Computed values

Calculations on gaseous TaF5 (10 Pa in N2 carrier gas at 100 Pa) with ωB97M-V//PBE0-D3(BJ) (remark: not checked against measurements) yield a log10 of the equilibrium fraction of formula units that are monomers (100 °C) of -1.8, a log10 of the equilibrium fraction of formula units that are monomers (200 °C) of 0.0, a log10 of the equilibrium fraction of formula units that are monomers (300 °C) of 0.0 and a log10 of the equilibrium fraction of formula units that are monomers (400 °C) of 0.0.